First-principles data

Hf3Si2 [P4/mbm, no. 127] was studied in PET-OMat-S (machine-learned potential), where its volume equals 18.1 Å³ per atom.